Simulation summary

PBE gives Nb2S5 [Pmm2] a density of states within about 0.4 eV of the Fermi level of 0.376 states/eV per atom. PBEsol gives Co3Pd [Imm2] (no spin) a density of states within about 0.4 eV of the Fermi level of 2.551 states/eV per atom and an energy relative to the ferromagnetic start of 316.1 meV per Co atom. LDA predicts that TaW2MoSe8 [P3m1] has a density of states within about 0.4 eV of the Fermi level of 0.204 states/eV per atom. LDA gives SnSi7C4Ge4 [P3m1] a density of states within about 0.4 eV of the Fermi level of 0.262 states/eV per atom. PBE predicts that CrTi6C4Al [P-6m2] has a density of states within about 0.4 eV of the Fermi level of 0.442 states/eV per atom, a spin polarisation near the Fermi level of 6.10 % and a largest spin moment on one atom of 2.537 μB. PBE predicts that Zr10Al6O [P-31m] (-2.4% biaxial strain in the (11-20) plane) has a density of states within about 0.4 eV of the Fermi level of 0.821 states/eV per atom and a mean in-plane stress, positive in tension of -5.005 GPa. optB88-vdW predicts that Ta3Nb4N7 [I4/mmm] has a density of states within about 0.4 eV of the Fermi level of 0.458 states/eV per atom. PBE predicts that Li8WO6 [R-3] ((0001) biaxial strain, ε = +3%) (remark: doubtful) has a density of states within about 0.4 eV of the Fermi level of 0.463 states/eV per atom.